Computed values

## CoC$_4$N$_2$H$_4$Cl$_2$ in Cmmm, 2D form, 1L
r2SCAN results
remark: doubtful: the run may have ended in a false, metastable or unconverged electronic or spin state
computed band gap: 0.89 eV

## Nb$_{14}$WPt in Cmmm, neutral Nb vacancy defect (site 3 of 6), simulation box of 32 atoms
HSE06 results
density of states within about 0.4 eV of the Fermi level: 0.847 states/eV per atom

## CrRu$_3$(001) surface in Pmmn, film thickness 9.2 Å
r2SCAN+rVV10 results
work function: 4.74 eV

## MgHfPt$_2$Sb$_2$(110) surface in I$\bar{4}$2d, film thickness 6.7 Å
HISS results
computed smallest direct gap: 0.285 eV